First-principles data

Cd-substituted ZnS in the layered hexagonal phase, kept flat, with Cd at 25% cation-site occupancy (relaxed lattice parameters and positions (zero stress), one Zn36Cd12S48 SQS, no configurational averaging) was studied in r2SCAN+rVV10, where its volume per cation site equals 41.12 Å³ and its c/a ratio equals 1.435.
cubic zinc-blende ZnS with 4.17% of the cations substituted by Ca (relaxed lattice parameters and positions (zero stress), one Zn46Ca2S48 SQS, no configurational averaging) was studied in r2SCAN+rVV10, where its volume per cation site equals 39.46 Å³.
Within r2SCAN+rVV10, Zr-doped wurtzite Al0.75Sc0.25N with Zr on 6.25% of cation sites and charge-compensating vacancies on 2.08% of cation sites ((0001) thin film, 0% epitaxial strain, one Al32Sc12Zr3N48 SQS supercell, lowest unconstrained path found for ferroelectric switching of 48 f.u.) is found to have a volume per cation site (at the transition state) of 22.85 Å³, a c/a ratio (at the transition state) of 1.501 and a computed band gap (at the transition state) of 2.72 eV.
Within r2SCAN+rVV10, anion-doped polar o-Hf0.5Zr0.5O2 with 1.56% of the anion sites occupied by C and 1.56% of the O sites vacant as charge compensation (relaxed lattice parameters and positions (zero stress), one Hf16Zr16CO62 SQS, no configurational averaging) is found to have a volume per cation site of 33.63 Å³ and a mean polar displacement of the anions from their fluorite sites of 0.252 Å.